Simulation summary

DFT (LDA) predicts that a rutile cell of 8 TiO₂ formula units in which zirconium replaces 1 of the titanium atoms (commensurately strained (110) film on IrO₂, P1 structure, indexed on the ideal rutile cell with a ≤ b) (remark: not checked against measurements; for one orientation of the dopants; undoped rutile TiO2 comes out much too soft; includes local shifts around the defects) has a mean polar displacement of Ti along a of 0.021 Å, a mean polar displacement of Ti along b of 0.008 Å and a mean polar displacement of Ti along c of 0.101 Å. DFT-PBEsol gives rutile-phase TiO₂ containing 2 P in place of Ti and 2 N in place of O per 8 formula units (most stable ordering identified (C2), optimized at zero stress, undistorted rutile axes labeled so that a ≤ b) (remark: not checked against measurements; the rutile cell is partly reconstructed; undoped rutile TiO2 comes out much too soft; includes local shifts around the defects) a mean polar displacement of Ti along a of 0.137 Å, a mean polar displacement of Ti along b of 0.137 Å, a mean polar displacement of Ti along c of 0.000 Å and an ionic polarization from formal charges of 65.4 μC/cm². DFT-PBEsol predicts that a (111) superlattice of perovskite SrTiO3 and CaZrO3 (2 and 2 cation planes in turn, stress-free, space group R3, pseudocubic axes a ≤ b ≤ c) (remark: not checked against measurements; omits the quantum motion that keeps real SrTiO3 non-polar) has a mean polar displacement of Ti along a of 0.104 Å, a mean polar displacement of Ti along b of 0.104 Å and a mean polar displacement of Ti along c of 0.104 Å. DFT (LDA) predicts that Nb-substituted SrTiO₃ perovskite (2 Nb replacing Ti, 1 Sr vacancy, 4-f.u. cell) (lowest-energy configuration found, zero stress, space group C2, pseudocubic axes with a ≤ b ≤ c) (remark: not checked against measurements; omits the quantum motion that keeps real SrTiO3 non-polar; includes local shifts around the defects) has a mean polar displacement of Ti along a of 0.000 Å, a mean polar displacement of Ti along b of 0.000 Å and a mean polar displacement of Ti along c of 0.070 Å. r2SCAN+rVV10 gives perovskite-phase SrTiO₃ with Cd occupying 1 of the Sr sites in 8 formula units (stress-free, space group C2, pseudocubic axes a ≤ b ≤ c) (remark: not checked against measurements; functionals disagree on whether it's polar; omits the quantum motion that keeps real SrTiO3 non-polar; includes local shifts around the defects) a mean polar displacement of Ti along a of 0.046 Å, a mean polar displacement of Ti along b of 0.046 Å and a mean polar displacement of Ti along c of 0.000 Å. r2SCAN+rVV10 predicts that a rutile cell of 8 TiO₂ formula units with 1 Ti replaced with Ca and 2 H inserted interstitially (most stable configuration found, cell and ions fully relaxed, Cm symmetry, ideal rutile axes (a ≤ b)) (remark: not checked against measurements; undoped rutile TiO2 comes out much too soft; includes local shifts around the defects) has a mean polar displacement of Ti along a of 0.042 Å, a mean polar displacement of Ti along b of 0.015 Å, a mean polar displacement of Ti along c of 0.000 Å and an ionic polarization from formal charges of 7.9 μC/cm². DFT (LDA) gives Mg-doped rutile TiO₂ with 1 Mg replacing Ti and 1 O vacancy per 16 formula units (most stable configuration found, cell and ions fully relaxed, Cm symmetry, ideal rutile axes (a ≤ b)) (remark: not checked against measurements; undoped rutile TiO2 comes out much too soft; includes local shifts around the defects) a mean polar displacement of Ti along a of 0.020 Å, a mean polar displacement of Ti along b of 0.020 Å, a mean polar displacement of Ti along c of 0.040 Å and an ionic polarization from formal charges of 8.3 μC/cm². DFT (LDA) gives RP-phase Sr₂TiO₄ co-doped with 1 La at the Sr site and 1 Al at the Ti site per 4 f.u. (lowest arrangement found, stress-free, space group Pmm2, the ideal Ruddlesden-Popper cell's axes a ≤ b) (remark: not checked against measurements; includes local shifts around the defects) a mean polar displacement of Ti along a of 0.000 Å, a mean polar displacement of Ti along b of 0.000 Å, a mean polar displacement of Ti along c of 0.008 Å and an ionic polarization from formal charges of 1.0 μC/cm². DFT (LDA) gives perovskite-phase SrTiO₃ with Ba occupying 3 of the Sr sites in 4 formula units (lowest arrangement found, (111) film at +2% biaxial strain, space group Pm, pseudocubic axes a ≤ b ≤ c) (remark: not checked against measurements; for one orientation of the dopants; omits the quantum motion that keeps real SrTiO3 non-polar; includes local shifts around the defects) a mean polar displacement of Ti along a of 0.105 Å, a mean polar displacement of Ti along b of 0.098 Å and a mean polar displacement of Ti along c of 0.098 Å. DFT (LDA) predicts that anatase-type TiO₂ containing 1 interstitial H and 1 Ti-site Sc for every 16 formula units (lowest-energy config. found, stress = 0, SG Pm, ideal anatase axes a ≤ b) (remark: not checked against measurements; includes local shifts around the defects) has a mean polar displacement of Ti along a of 0.010 Å, a mean polar displacement of Ti along b of 0.000 Å, a mean polar displacement of Ti along c of 0.004 Å and an ionic polarization from formal charges of 0.7 μC/cm². DFT (LDA) predicts that a rutile cell of 8 TiO₂ formula units with 1 Ti replaced with Y and 1 Li inserted interstitially (most stable ordering identified (P1), optimized at zero stress, undistorted rutile axes labeled so that a ≤ b) (remark: not checked against measurements; undoped rutile TiO2 comes out much too soft; includes local shifts around the defects) has a mean polar displacement of Ti along a of 0.034 Å, a mean polar displacement of Ti along b of 0.048 Å and a mean polar displacement of Ti along c of 0.015 Å. DFT (LDA) predicts that the perovskite polymorph of BaTiO₃ ((001) film, +2% biaxial epitaxial strain, Amm2, a_pc ≤ b_pc) (remark: not checked against measurements) has a mean polar displacement of Ti along a of 0.137 Å, a mean polar displacement of Ti along b of 0.137 Å and a mean polar displacement of Ti along c of 0.000 Å. DFT (LDA) gives perovskite-phase CaTiO₃ with 2 interstitial hydrogen and 1 calcium vacancy for every 8 formula units (lowest-energy configuration found, zero stress, space group P1, pseudocubic axes with a ≤ b ≤ c) (remark: not checked against measurements; includes local shifts around the defects) a mean polar displacement of Ti along a of 0.029 Å, a mean polar displacement of Ti along b of 0.023 Å and a mean polar displacement of Ti along c of 0.084 Å. r2SCAN+rVV10 predicts that rutile TiO2 ((110) film strained 50% of the way to the lattice of RhO2, space group Ima2, the ideal rutile cell's axes a ≤ b) (remark: not checked against measurements; functionals disagree on how polar it is; undoped rutile TiO2 comes out much too soft) has a mean polar displacement of Ti along a of 0.000 Å, a mean polar displacement of Ti along b of 0.000 Å, a mean polar displacement of Ti along c of 0.000 Å and an ionic polarization from formal charges of 0.0 μC/cm². DFT-PBEsol gives rutile TiO2 with 2 La for Ti and 2 interstitial Li in 8 formula units (lowest arrangement found, stress-free, space group Ima2, the ideal rutile cell's axes a ≤ b) (remark: not checked against measurements; undoped rutile TiO2 comes out much too soft; includes local shifts around the defects) a mean polar displacement of Ti along a of 0.000 Å, a mean polar displacement of Ti along b of 0.000 Å, a mean polar displacement of Ti along c of 0.251 Å and an ionic polarization from formal charges of 28.5 μC/cm². DFT-PBEsol gives perovskite SrTiO3 with 1 In for Ti and 1 F for O in 4 formula units (lowest arrangement found, stress-free, space group P1, pseudocubic axes a ≤ b ≤ c) (remark: not checked against measurements; omits the quantum motion that keeps real SrTiO3 non-polar; includes local shifts around the defects) a mean polar displacement of Ti along a of 0.001 Å, a mean polar displacement of Ti along b of 0.078 Å and a mean polar displacement of Ti along c of 0.012 Å. DFT-PBEsol gives the 16-formula-unit anatase TiO₂ cell containing 2 Gd_Ti and 1 oxygen vacancy (V_O) (stress-free P1 structure, lowest-energy arrangement identified, parent anatase axes, a ≤ b) (remark: not checked against measurements; the anatase cell is probably only metastable; includes local shifts around the defects) a mean polar displacement of Ti along a of 0.010 Å, a mean polar displacement of Ti along b of 0.010 Å and a mean polar displacement of Ti along c of 0.037 Å. DFT (LDA) gives TiO₂ (rutile) (C2 structure, (100) film constrained to the WO₂ lattice, directions refer to the ideal rutile unit cell) (remark: not checked against measurements; one mode may be slightly unstable; undoped rutile TiO2 comes out much too soft) a mean polar displacement of Ti along a of 0.000 Å, a mean polar displacement of Ti along b of 0.000 Å, a mean polar displacement of Ti along c of 0.001 Å and an ionic polarization from formal charges of 0.2 μC/cm². DFT-PBEsol gives the 16-formula-unit anatase TiO₂ cell containing 1 Ta_Ti and 1 N_O (lowest-energy config. found, stress = 0, SG Pm, ideal anatase axes a ≤ b) (remark: not checked against measurements; includes local shifts around the defects) a mean polar displacement of Ti along a of 0.000 Å, a mean polar displacement of Ti along b of 0.001 Å, a mean polar displacement of Ti along c of 0.013 Å and an ionic polarization from formal charges of 2.1 μC/cm². DFT-PBEsol predicts that anatase-type TiO₂ with Ti-site co-doping by 2 Y and 1 W per 8 formula units (stress-free P1 structure, lowest-energy arrangement identified, parent anatase axes, a ≤ b) (remark: not checked against measurements; the anatase cell is partly reconstructed; includes local shifts around the defects) has a mean polar displacement of Ti along a of 0.003 Å, a mean polar displacement of Ti along b of 0.117 Å and a mean polar displacement of Ti along c of 0.010 Å. r2SCAN+rVV10 predicts that anatase TiO2 with 1 S for O in 8 formula units (stress-free, space group P1, the ideal anatase cell's axes a ≤ b) (remark: not checked against measurements; functionals give different space groups; includes local shifts around the defects) has a mean polar displacement of Ti along a of 0.074 Å, a mean polar displacement of Ti along b of 0.018 Å and a mean polar displacement of Ti along c of 0.001 Å. DFT-PBEsol gives perovskite-phase SrTiO₃ with Ba occupying 1 of the Sr sites in 4 formula units ((111) film at 0% biaxial strain, space group Pm, pseudocubic axes a ≤ b ≤ c) (remark: not checked against measurements; for one orientation of the dopants; omits the quantum motion that keeps real SrTiO3 non-polar; includes local shifts around the defects) a mean polar displacement of Ti along a of 0.052 Å, a mean polar displacement of Ti along b of 0.069 Å and a mean polar displacement of Ti along c of 0.069 Å. DFT (LDA) predicts that perovskite SrTiO₃ with 1 Sr replaced by La and 1 Ti by Al in a supercell of 4 formula units (lowest-energy ordering found, film strained 0% biaxially in the (110) plane, symmetry P1, pseudocubic axes chosen so that a ≤ b) (remark: not checked against measurements; for one orientation of the dopants; omits the quantum motion that keeps real SrTiO3 non-polar; includes local shifts around the defects) has a mean polar displacement of Ti along a of 0.003 Å, a mean polar displacement of Ti along b of 0.012 Å and a mean polar displacement of Ti along c of 0.005 Å. DFT-PBEsol gives perovskite SrTiO3 with 1 Ga for Ti and 1 Nb for Ti in 8 formula units (lowest arrangement found, stress-free, space group P1, pseudocubic axes a ≤ b ≤ c) (remark: not checked against measurements; omits the quantum motion that keeps real SrTiO3 non-polar; includes local shifts around the defects) a mean polar displacement of Ti along a of 0.038 Å, a mean polar displacement of Ti along b of 0.036 Å and a mean polar displacement of Ti along c of 0.034 Å.